formula  space group  experiment  method  result
Ba10N5ClF4  R-3m  -  r2SCAN shifted to the HSE06 gap  index of refraction at 589 nm for light polarized perpendicular to the c-axis 2.43; n (E ∥ c, λ = 589 nm) 2.36
C4H7N5O2  P21/c  -  r2SCAN+rVV10 shifted to the HSE06 gap  n (λ = 589 nm, E at 25° to c) 1.47; refractive index along the b axis at 589 nm 1.81; n (λ = 589 nm, E at 25° to a) 1.90
monoclinic C14H10N6O4Zn  Cc, No. 9  -  r2SCAN+rVV10 shifted to the HSE06 gap  n (λ = 589 nm, E at 21° to a) 1.72; refractive index along the b axis at 589 nm 1.76; n (λ = 589 nm, E at 40° to c) 1.90
monoclinic DyPaS4  P2/m, No. 10  -  r2SCAN+rVV10 shifted to the HSE06 gap  refractive index (589 nm, nearly ⊥ bc plane) 2.43; refractive index along the b axis at 589 nm 2.74; n (λ = 589 nm, E at 8° to c) 2.78
monoclinic SrGe3Se4  Pm, No. 6  -  r2SCAN+rVV10 shifted to the HSE06 gap  n (λ = 589 nm, E at 38° to a) 3.70; n (λ = 589 nm, E at 38° to c) 3.87; refractive index along the b axis at 589 nm 4.66
triclinic C4H14F2N2O10P2U2  P-1, No. 2  -  r2SCAN+rVV10 shifted to the HSE06 gap  n (λ = 589 nm, E at 36° to c) 1.67; refractive index n at 14° from [010] (λ = 589 nm) 1.68; n (λ = 589 nm, E at 6° to a) 1.76
orthorhombic HgSO4  Pmn21, No. 31  refractive index 1.81 (at 589 nm, middle principal value)  r2SCAN shifted to the HSE06 gap  index of refraction for a-polarized light (589 nm) 1.93; refractive index along the b axis at 589 nm 1.84; n (E ∥ c, λ = 589 nm) 1.86
monoclinic Li4ZnMnO6  C2, No. 5  -  r2SCAN+U shifted to the HSE06 gap  refractive index (589 nm, nearly ⊥ bc plane) 2.23; refractive index along the b axis at 589 nm 2.12; n (λ = 589 nm, E at 9° to c) 2.55